Computed values

Within PBE+U, Ca<sub>2</sub>F<sub>6</sub>Fe [#64] is found to have a unit-cell edge length a of 16.34 Å, a b lattice parameter of 5.452 Å and a c lattice constant of 5.446 Å.

Cd2FeClBr5 [P3m1] (-0.75% biaxial strain in the (0001) plane) was studied in rVV10, where its unit-cell edge length a equals 3.893 Å, its c lattice constant equals 18.50 Å, its mass per unit volume equals 4.892 g/cc, its mean NN distance equals 2.732 Å, its minimum first-shell coordination distance d<sub>min</sub> of Cl equals 2.684 Å and its longest Cl bond length in the first coordination shell equals 2.684 Å.